{"formula": "FeMnGe", "sg": "Pmmn", "xc": "hybrid DFT (HSE06)", "magnetic moment per atom [μB per atom]": 2.07}
{"formula": "Rb2CrCl4", "sg": "I4/mmm", "case": "(100) surface, 12.4 Å film", "xc": "DFT (r2SCAN)", "magnetic moment per atom [μB per atom]": 0.57}
{"formula": "HfV2SnS8", "sg": "Pm", "case": "sheet, 1 layer", "xc": "HISS", "magnetic moment per atom [μB per atom]": 0.17}
{"formula": "PaCl4", "sg": "I41/amd", "case": "(001) surface, 13.1 Å film", "xc": "hybrid DFT (HSE06)", "magnetic moment per atom [μB per atom]": 0.20}